First-principles data

Q: What does PBEsol give for Cu2C (Pnnm)?
A: The formation energy from the elements is 0.89 eV per atom.

Q: What does PBE give for Ta2HfSi6 (C222) (remark: doubtful: it includes the strain energy of another functional's geometry)?
A: The formation energy from the elements is -0.48 eV per atom.

Task: estimate the LDA result for HfZrS4 (Pmmn) (remark: doubtful: it includes the strain energy of another functional's geometry).
Answer: formation energy from the elements -1.49 eV per atom

Task: estimate the PBEsol result for hexagonal FeSn (remark: not the ground state).
Answer: formation energy from the elements -0.07 eV per atom